Computed values

We ran Stillinger-Weber (force field) on HgZnSeTe (P3m1) and found that its compression modulus is 51 GPa. When Ca2MgSe3 (Immm) is calculated with PET-MAD-S 1.6 (machine-learned potential), the compression modulus is 55 GPa. When the magnesium indium zinc fluoride MgIn₂ZnF₆ (Fm3̄m) is calculated with HISS+SOC, the compression modulus is 79 GPa. We ran GGA-PBEsol on Mo₃RhAl₄ intermetallic (Cmmm) and found that its compression modulus is 187 GPa. When the tantalum titanium germanide TaTiGe (I4/mmm) is calculated with HSE, the compression modulus is 181 GPa. When the manganese nitride Mn₆N (P3̄1m) is calculated with GGA-PBEsol, the compression modulus is 313 GPa. We ran r²SCAN on the calcium strontium antimonide CaSrSb (I4/mmm) and found that its compression modulus is 31 GPa. When Ti₃W₅ intermetallic (Im3̄m) is calculated with PET-MAD-S 1.6 (machine-learned potential), the compression modulus is 208 GPa. When CaCs₂H₂F₂ (I4/mmm) is calculated with PBE0+SOC, the compression modulus is 23 GPa. We ran GGA-PBEsol on TaRuAl intermetallic (Imma) and found that its compression modulus is 224 GPa. We ran GGA-PBEsol on Al₅Sn intermetallic (Cmmm) and found that its compression modulus is 54 GPa. We ran GGA-PBEsol on Sr₂TeCl₂ (P3̄m1) and found that its compression modulus is 37 GPa. When Be2Zn3CdSeS3Te2 (P1) is calculated with HSE, the compression modulus is 63 GPa. When NbZr₂C₂N (P3̄m1) is calculated with PET-OMAD-S (machine-learned potential), the compression modulus is 242 GPa. We ran PET-OMAD-S (machine-learned potential) on Ge9Sn5 (R3m) and found that its compression modulus is 52 GPa. When CdGeSe₂ (P4/mmm) is calculated with vdW-DF2, the compression modulus is 49 GPa. We ran MACE-MPA-0 (machine-learned potential) on Ba3Mg3Pd3Zn2Cd (Cm) and found that its compression modulus is 31 GPa. When BiSbAs₂ (R3m) is calculated with rVV10, the compression modulus is 32 GPa. When Cu2ZnSiSTe3 (Cm) is calculated with HISS, the compression modulus is 61 GPa. We ran PET-OMat-S (machine-learned potential) on YTiRu₂ intermetallic (P4/mmm) and found that its compression modulus is 145 GPa. We ran PET-OMat-S (machine-learned potential) on the gold tin bismuth antimonide Au₃Sn₆BiSb₂ (C2/m) and found that its compression modulus is 57 GPa. We ran HISS on BaSrIn intermetallic (F4̄3m) and found that its compression modulus is 18 GPa. When the lead zinc telluride PbZn₂Te₃ (Imm2) is calculated with GAM (remark: doubtful: the cell is unstable against strain in DFT), the compression modulus is 28 GPa. We ran GGA-PBEsol on the yttrium rhodium telluride YRhTe (F4̄3m) and found that its compression modulus is 110 GPa. We ran PET-MAD-S 1.6 (machine-learned potential) on Mg₇Sn intermetallic (Fm3̄m) and found that its compression modulus is 41 GPa. When Sn₂GeSi₅ (P4̄2m) is calculated with PET-MAD-S 1.6 (machine-learned potential), the compression modulus is 70 GPa. We ran GGA-PBEsol on the gold indium sulfide AuInS₂ (R3̄m) and found that its compression modulus is 67 GPa. When CaN2Cl2 (C2/m) is calculated with rVV10, the compression modulus is 11 GPa. When Zn₂Pt₂IrNiTa₂ (C222) is calculated with HSE, the compression modulus is 235 GPa. We ran HSE on In7Pb2 (P-31m) and found that its compression modulus is 41 GPa. We ran PET-OMAD-S (machine-learned potential) on the magnesium lead sulfide Mg₂PbS₃ (P3̄m1) and found that its compression modulus is 67 GPa. We ran GGA-PBEsol on the tantalum tungsten molybdenum nitride TaW₂MoN₄ (Pmm2) and found that its compression modulus is 384 GPa.